According to LDA, InGa$_5$As$_2$PSb$_3$ (Cm) (remark: doubtful: it includes the strain energy of another functional's geometry) has a formation energy referenced to the Cm phases of InGa$_5$As$_3$Sb$_3$ and InGa$_5$P$_3$Sb$_3$ of 2.956 meV/atom.